Simulation summary

| formula | space group | system | method | result |
|---|---|---|---|---|
| orthorhombic silicon diarsenide | - | As–Si antisite pair, charge: 0 | r²SCAN+rVV10 | energy to exchange two nearby atoms 1.27 eV |
| Mg2V2O7 | P-1 | F on O's site, site 2i at 0.13 0.46 0.79 | HSE06 | transition level above valence band (+1/0) 2.47 eV; transition level below conduction band (+1/0) 2.00 eV |